Ag4Ba3Bi4 (space group Immm, orthorhombic) | r²SCAN | theoretical band gap: 0.0 eV
Sn2Te5 (space group C2/m, monoclinic) | HSE06 with spin-orbit coupling | excess of the least direct gap over the band gap by HSE06 with spin-orbit coupling: 0.23 eV | narrowing of HSE06's band gap by spin-orbit coupling: 0.09 eV
Ba7Cu4La16O40Pt4Sr (space group C2/m, monoclinic) | r²SCAN+U | density: 7.38 g/cm³ | energy above competing phases: 9 meV/atom
yttrium oxytelluride (space group I4/mmm, tetragonal) | r²SCAN+rVV10 | volume: 19 Å³/atom
AlGaN2 (space group P3m1, trigonal), neutral aluminum vacancy, Al-rich | r²SCAN+rVV10 | defect formation energy: 9.5 eV
RuS32Ti15 (space group R-3m, rhombohedral) | r²SCANh | volume: 19 Å³/atom
AgLaSi2 (space group Cmcm, orthorhombic) | r²SCAN | theoretical band gap: 0.0 eV
As27Ga26Re (space group F-43m, cubic) | r²SCAN | density: 5.44 g/cm³ | energy above competing phases: 44 meV/atom | cohesive energy: 3.34 eV/atom